Calculated properties

MgSc2N in R-3m, rhombohedral | MS2 | D(E) averaged from about 0.2 eV below to about 0.2 eV above EF 0.641 states/eV per atom | mean carrier speed at the Fermi energy 2.736 10⁵ m/s
PdNb2S4Se2 in C2/m, monoclinic, [010] axis strained uniaxially by +0.5% | r2SCAN+D3(BJ) | D(E) averaged from about 0.2 eV below to about 0.2 eV above EF 0.166 states/eV per atom | ΔE vs. the undeformed cell 0.259 meV/atom | stress along the uniaxial loading direction (positive for tension) 0.763 GPa
HgSnSe in Cmme, -1% biaxial strain in the (001) plane | HISS+SOC | D(E) averaged from about 0.2 eV below to about 0.2 eV above EF 0.100 states/eV per atom
Zr4AlAsN2 in P-6m2, hexagonal, same cell size and shape as Ti4AlAsN2 | DFT-LDA | D(E) averaged from about 0.2 eV below to about 0.2 eV above EF 0.293 states/eV per atom
HfC2 in P6/mmm, hexagonal | GGA-PBEsol | D(E) averaged from about 0.2 eV below to about 0.2 eV above EF 0.279 states/eV per atom | mean carrier speed at the Fermi energy 8.666 10⁵ m/s
Nb2GeC MAX phase, same cell size and shape as Nb2AuC | DFT-LDA | D(E) averaged from about 0.2 eV below to about 0.2 eV above EF 0.478 states/eV per atom
PdAuIn2 in P4/mmm, at 10 GPa | r2SCAN+rVV10 | D(E) averaged from about 0.2 eV below to about 0.2 eV above EF 0.240 states/eV per atom | mean carrier speed at the Fermi energy 11.56 10⁵ m/s
SrAuPtSi2 in I-4m2, tetragonal | HSE | D(E) averaged from about 0.2 eV below to about 0.2 eV above EF 0.363 states/eV per atom | modulus of rigidity (Hill average) 47.19 GPa | E_VRH 123.0 GPa | elastic stiffness constant C11 175.2 GPa | elastic stiffness constant C12 54.23 GPa | elastic stiffness constant C13 77.13 GPa